Calculated properties

compound	symmetry	case	theory	result
ordered Cd0.5Hg1.5GeTe4	C2	-	r²SCAN	directional harmonic mean hole mass ⟨1/mh*⟩⁻¹ 0.204 m₀; energy of mixing ΔE_mix (reference states: Hg2GeTe4 and Cd2GeTe4, both in space group I-42m) 0.608 meV/atom
RhP3	Im-3	S substituting for P, 1 in 24	HSE06	density of electronic states g(E) within roughly 0.4 eV on either side of the Fermi level 0.225 states/eV per atom
SrTa4O11	P6322	Ir substituting for Ta (site 2 of 2), 1 in 8	HSE06	substitutional energy 8.80 eV
NbW4MoC6	P-6m2	-	r²SCAN	unit-cell edge length a 2.931 Å; unit-cell parameter c 17.05 Å